{"formula": "ScMnPd4", "sg": "F-43m", "xc": "SevenNet-0 (machine-learned potential)", "lowest ω_opt(Γ) (< 0 if imaginary) [cm-1]": -53.38}
{"formula": "KNaTa2O6", "sg": "Amm2", "xc": "DFT (PBEsol)", "lowest ω_opt(Γ) (< 0 if imaginary) [cm-1]": 40.43, "mean electronic dielectric constant ε_∞": 5.409, "direction-averaged n(0)": 2.326}
{"formula": "BeMg4Te5", "sg": "I-4", "xc": "r2SCAN meta-GGA", "lowest ω_opt(Γ) (< 0 if imaginary) [cm-1]": 65.87}
{"formula": "BaSrTiS4", "sg": "I4mm", "xc": "SevenNet-l3i5 (machine-learned potential)", "lowest ω_opt(Γ) (< 0 if imaginary) [cm-1]": 48.06}
{"formula": "TaFe2Al", "sg": "P4/mmm", "xc": "r2SCAN meta-GGA", "lowest ω_opt(Γ) (< 0 if imaginary) [cm-1]": 165.0}
{"formula": "carbon disulfide", "sg": "P4_2/mnm", "case": "pressure: 1.5 GPa", "xc": "rVV10", "lowest ω_opt(Γ) (< 0 if imaginary) [cm-1]": 74.11}
{"formula": "C18H10Cl2N2O4", "sg": "P21/c", "xc": "PET-OMAD-S+D3(BJ) (machine-learned potential)", "lowest ω_opt(Γ) (< 0 if imaginary) [cm-1]": 36.43}
{"formula": "GaSBr", "sg": "Amm2", "xc": "SevenNet-0+D3(BJ) (machine-learned potential)", "remark": "doubtful: it relaxed to a cell whose proportions differ from the given one's by over 8%", "lowest ω_opt(Γ) (< 0 if imaginary) [cm-1]": 69.15}
{"formula": "LiLa2AgO2Te2", "sg": "P-4m2", "xc": "MACE-MPA-0 (machine-learned potential)", "lowest ω_opt(Γ) (< 0 if imaginary) [cm-1]": 49.40}
{"formula": "Cs5AuAs2", "sg": "R-3m", "xc": "MACE-MPA-0 (machine-learned potential)", "lowest ω_opt(Γ) (< 0 if imaginary) [cm-1]": 22.78}
{"formula": "NbMo5N3", "sg": "P3m1", "xc": "PET-OMAD-S (machine-learned potential)", "lowest ω_opt(Γ) (< 0 if imaginary) [cm-1]": 70.05}
{"formula": "Mn2Rh4NiPd", "sg": "Cmmm", "xc": "PET-OMat-S (machine-learned potential)", "lowest ω_opt(Γ) (< 0 if imaginary) [cm-1]": 90.04}
{"formula": "ordered In0.5Al0.5Cl3", "sg": "C2", "xc": "PET-MAD-S 1.6+D3(BJ) (machine-learned potential)", "lowest ω_opt(Γ) (< 0 if imaginary) [cm-1]": 83.48}
{"formula": "Ti6Y2N", "sg": "P-3m1", "xc": "DFT (PBEsol)", "lowest ω_opt(Γ) (< 0 if imaginary) [cm-1]": 106.6}
{"formula": "NaIn3As2Se2", "sg": "P-4m2", "xc": "DFT (PBEsol)", "lowest ω_opt(Γ) (< 0 if imaginary) [cm-1]": 35.96}
{"formula": "TiW2Ge2", "sg": "P4/mbm", "xc": "PET-MAD-S 1.6 (machine-learned potential)", "lowest ω_opt(Γ) (< 0 if imaginary) [cm-1]": -33.85}